compound	system	method	remark	result
P42/nmc tetragonal Hf0.75Zr0.25O2 containing 6.25% silicon on the metal sites	stress-free, Hf23Zr7Si2O64 SQS supercell, one configuration	r2SCAN	the same calculation in r2SCAN+rVV10 missed its lab check; the tetragonal cell is distorted, and is tetragonal only on average	energy relative to the polar Pca21 phase -17.9 meV per formula unit
amorphous In-Zn oxide (In:Zn = 1:5)	O atom (bonded to 4 Zn; 2.89 Å from the defect) at an O vacancy (charge 0; the missing O was bonded to 4 Zn; nearest metals Zn at 1.6 Å, Zn at 1.7 Å, Zn at 1.8 Å, Zn at 2.0 Å and Zn at 3.4 Å)	HSE06 on r²SCAN geometries	such values missed their lab check; a learned potential made the glass	quadrupole coupling C_Q of ¹⁷O 2.10 MHz
bare GaAs(110)	reaction GaCl3(g) → GaCl2* + Cl* (dissociative adsorption; GaCl2 goes to the As atom and Cl to the Ga atom) at two bonded surface atoms (bare Ga and bare As), surface supercell of 1.35 nm²	ωB97M-V//r²SCAN+rVV10	r2SCAN+rVV10 missed its lab check on barriers	activation barrier (from the adsorbed state) 0.78 eV; transition-state energy (relative to the separated reactants) -1.49 eV; reverse barrier 0.33 eV
wurtzite AlN	C–C defect pair (C(N)–C(N)), charge -1, spin 1/2, about Cs symmetry, nucleus: Al with 3 N at 1.89 to 1.92 Å and 1 C at 1.92 Å, 1.92 Å from the atom with the most spin, mean of 2 alike	HSE06	-	quadrupole coupling eQVzz/h of ²⁷Al -6.24 MHz; field-gradient asymmetry η 0.63; net spin on the atom (in its Voronoi cell) 0.023 electrons; net s spin on the atom (in its PAW sphere) 0.001 electrons; net p spin on the atom (in its PAW sphere) 0.007 electrons; net d spin on the atom (in its PAW sphere) 0.005 electrons